First-principles data

the reaction Ir(CH2CHCH2)(CH2CHCH)* → Ir(CH2CHCH2)* + CH2CHCH* on Ir(211) / harmonic transition-state theory on optB88-vdW//rev-vdW-DF2 (remark: the same calculation in rev-vdW-DF2 missed its lab check on barriers) / lg(k_fwd/s⁻¹) at 200 °C: 8.2 / lg(k_fwd/s⁻¹) at 300 °C: 9.1 / lg(k_fwd/s⁻¹) at 400 °C: 9.7 / base-10 logarithm of the per-site reverse rate constant in s⁻¹ at 300 °C and unit coverages: 5.5
MoCl2* + H* → MoCl* + HCl* on the Si-terminated (10-11) surface of hexagonal MoSi2 / harmonic transition-state theory on optB88-vdW//rev-vdW-DF2 (remark: the same calculation in rev-vdW-DF2 missed its lab check on barriers; a bond is so stretched that an adsorbate may be little more than its pieces; the saddle is only one stage's, and another may be higher; the path may not begin at the reactant's pose; DFT didn't follow the whole path) / log10 of the forward rate constant in s⁻¹ at 200 °C, per site at unit coverages: 0.2 / log10 of the forward rate constant in s⁻¹ at 300 °C, per site at unit coverages: 2.4 / log10 of the forward rate constant in s⁻¹ at 400 °C, per site at unit coverages: 4.0
step with initial state cyclo[C(C(CH)(CH3))CCHC(CH3)(O)CHCH]* and final state cyclo[C(C(C)(CH3))CCHC(CH3)(O)CHCH]* + H* on Ru (10-11) / harmonic transition-state theory on rev-vdW-DF2 (remark: this method missed its lab check on barriers) / lg(k_fwd/s⁻¹) at 200 °C: 8.2 / lg(k_fwd/s⁻¹) at 300 °C: 9.1 / lg(k_fwd/s⁻¹) at 400 °C: 9.7 / base-10 logarithm of the per-site reverse rate constant in s⁻¹ at 300 °C and unit coverages: 6.4
surface step Ti(NH)Cl* + H* → Ti(NH)* + HCl* on the N/Ti-terminated (100) face of TiN / harmonic transition-state theory on r2SCAN+rVV10//rev-vdW-DF2 (remark: the same calculation in rev-vdW-DF2 missed its lab check on barriers; the saddle is only one stage's, and another may be higher; freeing the products takes more than this barrier; a lower minimum lies just before the saddle; DFT didn't follow the whole path; a reactant or product has no intact minimum) / log10 of the forward rate constant in s⁻¹ at 200 °C, per site at unit coverages: -12.8 / log10 of the forward rate constant in s⁻¹ at 300 °C, per site at unit coverages: -8.1 / log10 of the forward rate constant in s⁻¹ at 400 °C, per site at unit coverages: -4.8
reaction Al(CH2CHCH2)(N(CH3)2)2* → Al(CH2CHCH2)(N(CH3)2)* + N(CH3)2* on Al/Rh-terminated RhAl(110) / harmonic transition-state theory on RPBE//rev-vdW-DF2 / lg(k_fwd/s⁻¹) at 200 °C: 6.7 / lg(k_fwd/s⁻¹) at 300 °C: 8.0 / lg(k_fwd/s⁻¹) at 400 °C: 9.0 / base-10 logarithm of the per-site reverse rate constant in s⁻¹ at 300 °C and unit coverages: 8.1 / log10 γ at 300 °C, γ = reaction probability per gas-surface collision: -4.8
the reaction NH* + O* → OH* + N* on Si-terminated C49-TiSi2(021) (axes a < c < b) / harmonic transition-state theory on r2SCAN+rVV10//rev-vdW-DF2 (remark: the same calculation in rev-vdW-DF2 missed its lab check on barriers; the barrier may be too low, as DFT didn't follow the whole path) / log10 of the forward rate constant in s⁻¹ at 200 °C, per site at unit coverages: 2.5 / log10 of the forward rate constant in s⁻¹ at 300 °C, per site at unit coverages: 4.3 / log10 of the forward rate constant in s⁻¹ at 400 °C, per site at unit coverages: 5.6 / base-10 logarithm of the per-site reverse rate constant in s⁻¹ at 300 °C and unit coverages: 5.6
*W(CO)5 → *W(CO)4 + *CO on the Si-terminated (112) facet of tetragonal-phase WSi2 / harmonic transition-state theory on r2SCAN+rVV10//rev-vdW-DF2 (remark: the same calculation in rev-vdW-DF2 missed its lab check on barriers) / lg(k_fwd/s⁻¹) at 200 °C: 5.0 / lg(k_fwd/s⁻¹) at 300 °C: 6.5 / lg(k_fwd/s⁻¹) at 400 °C: 7.5 / base-10 logarithm of the per-site reverse rate constant in s⁻¹ at 300 °C and unit coverages: 3.7
surface reaction C2H5* → C2H4* + H* on the Ni-terminated δ-Ni2Si(100) surface (axes b < a < c) / harmonic transition-state theory on rev-vdW-DF2 (remark: this method missed its lab check on barriers) / lg(k_fwd/s⁻¹) at 200 °C: 11.6 / lg(k_fwd/s⁻¹) at 300 °C: 11.8 / lg(k_fwd/s⁻¹) at 400 °C: 12.1 / base-10 logarithm of the per-site reverse rate constant in s⁻¹ at 300 °C and unit coverages: 9.1
surface reaction Al(CH3)F2_ads → Al(CH3)F_ads + F_ads on IrAl(110), Al/Ir termination / harmonic transition-state theory on rev-vdW-DF2 (remark: this method missed its lab check on barriers) / lg(k_fwd/s⁻¹) at 200 °C: 6.0 / lg(k_fwd/s⁻¹) at 300 °C: 7.3 / lg(k_fwd/s⁻¹) at 400 °C: 8.2 / base-10 logarithm of the per-site reverse rate constant in s⁻¹ at 300 °C and unit coverages: 12.3 / log10 γ at 300 °C, γ = reaction probability per gas-surface collision: 0.0
reaction chain-C6* → CCCC* + C2* on Si-terminated MnP-type RhSi(011) (axes b < a < c), chain-C6: a chain of bare carbon atoms / harmonic transition-state theory on r2SCAN+rVV10//rev-vdW-DF2 (remark: the same calculation in rev-vdW-DF2 missed its lab check on barriers) / lg(k_fwd/s⁻¹) at 200 °C: -6.4 / lg(k_fwd/s⁻¹) at 300 °C: -2.9 / lg(k_fwd/s⁻¹) at 400 °C: -0.5 / base-10 logarithm of the per-site reverse rate constant in s⁻¹ at 300 °C and unit coverages: 0.4
Ta(CH3OH)(NH2)(ads) → Ta(NH2)(ads) + CH3OH(ads) on ε-TaN(10-11) (N termination) / harmonic transition-state theory on rev-vdW-DF2 (remark: this method missed its lab check on barriers) / lg(k_fwd/s⁻¹) at 200 °C: 6.3 / lg(k_fwd/s⁻¹) at 300 °C: 7.7 / lg(k_fwd/s⁻¹) at 400 °C: 8.6 / base-10 logarithm of the per-site reverse rate constant in s⁻¹ at 300 °C and unit coverages: 6.6
the reaction SiCl2F2* → SiClF2* + Cl* on Si-terminated Mo3Si(110) / harmonic transition-state theory on r2SCAN+rVV10//rev-vdW-DF2 (remark: the same calculation in rev-vdW-DF2 missed its lab check on barriers; DFT didn't follow the whole path) / lg(k_fwd/s⁻¹) at 200 °C: 8.4 / lg(k_fwd/s⁻¹) at 300 °C: 9.0 / lg(k_fwd/s⁻¹) at 400 °C: 9.4 / base-10 logarithm of the per-site reverse rate constant in s⁻¹ at 300 °C and unit coverages: 1.7 / log10 γ at 300 °C, γ = reaction probability per gas-surface collision: -4.0
Co(CH2CHCH2)(ads) → Co(CH2CHCH)(ads) + H(ads) on Si-terminated CoSi2(111) / harmonic transition-state theory on rev-vdW-DF2 (remark: this method missed its lab check on barriers) / lg(k_fwd/s⁻¹) at 200 °C: 0.3 / lg(k_fwd/s⁻¹) at 300 °C: 2.3 / lg(k_fwd/s⁻¹) at 400 °C: 3.8 / base-10 logarithm of the per-site reverse rate constant in s⁻¹ at 300 °C and unit coverages: 6.0
MoOCl4(ads) → MoOCl3(ads) + Cl(ads) on Mo(110) at a CH3 precoverage of 7.1 nm⁻², cell cross-section 1.12 nm^2 / harmonic transition-state theory on optB88-vdW//rev-vdW-DF2 (remark: the same calculation in rev-vdW-DF2 missed its lab check on clean surfaces' barriers; the layer rearranges into a higher form than its reference, and a lower one may exist; the barrier may be too high, as the path starts above the reactants' lowest state; may be too fast, as any rise to the separated fragments isn't counted) / lg(k_fwd/s⁻¹) at 200 °C: 3.5 / lg(k_fwd/s⁻¹) at 300 °C: 5.2 / lg(k_fwd/s⁻¹) at 400 °C: 6.3
the reaction CH3C* → CH3* + C* on Si-terminated TiSi(210) (axes b < c < a) / harmonic transition-state theory on r2SCAN+rVV10//rev-vdW-DF2 (remark: the same calculation in rev-vdW-DF2 missed its lab check on barriers) / lg(k_fwd/s⁻¹) at 200 °C: -9.5 / lg(k_fwd/s⁻¹) at 300 °C: -5.4 / lg(k_fwd/s⁻¹) at 400 °C: -2.5
the reaction Rh(MeCp)* + O* → Rh* + cyclo[C(CH3)(O)CHCHCHCH]* on Rh(111) / harmonic transition-state theory on optB88-vdW//rev-vdW-DF2 (remark: the same calculation in rev-vdW-DF2 missed its lab check on barriers; the saddle is only one stage's, and another may be higher; a much lower path may exist; DFT didn't follow the whole path) / log10 of the forward rate constant in s⁻¹ at 200 °C, per site at unit coverages: -9.1 / log10 of the forward rate constant in s⁻¹ at 300 °C, per site at unit coverages: -5.3 / log10 of the forward rate constant in s⁻¹ at 400 °C, per site at unit coverages: -2.7 / base-10 logarithm of the per-site reverse rate constant in s⁻¹ at 300 °C and unit coverages: 6.0